DFT results

r2SCAN gives an O atom (bonded to 2 In and 2 Zn; 3.14 Å from the defect) at an O vacancy holding one H (charge +1; as H on metal; the missing O was bonded to 3 In and 1 Zn; nearest metals In at 1.9 Å, Zn at 2.0 Å, In at 2.5 Å, In at 3.1 Å and Zn at 3.5 Å) in amorphous In-Ga-Zn oxide (In:Ga:Zn = 4:2:3) (remark: not checked against measurements; a learned potential made the glass; without the cell's charged background, about 0.2 eV higher per unit of positive charge; with the core hole its sign may differ) an O 1s binding energy shift in the initial-state approximation, relative to the O mean in the pristine film of 0.24 eV and an initial-state O 1s core-level binding energy shift relative to the same atom in the defect-free structure of 0.02 eV.